Calculations on Sr2Hg3CdO6 (space group P63/mcm) with SCAN yield a formation energy of -1.51 eV/atom.